Simulation summary

| crystal | symmetry | method | correction by diffusion Monte Carlo to the cohesive energy [eV per atom] |
|---|---|---|---|
| RbNa(OH)2 | I4/mcm | diffusion Monte Carlo on cohesion (with LDA's fixed nodes, against r²SCAN+rVV10) | -0.03 |
| Ca₂H₃Cl | P3̄m1 | diffusion Monte Carlo on cohesion (with LDA's fixed nodes, against r²SCAN) | -0.08 |
| ordered Sr₀.₅Ca₀.₅Al₂O₄ | P2₁ | diffusion Monte Carlo on cohesion (with LDA's fixed nodes, against r²SCAN) | -0.03 |
| CsTe₄ | P2₁/c | diffusion Monte Carlo on cohesion (with LDA's fixed nodes, against r²SCAN+rVV10) | -0.15 |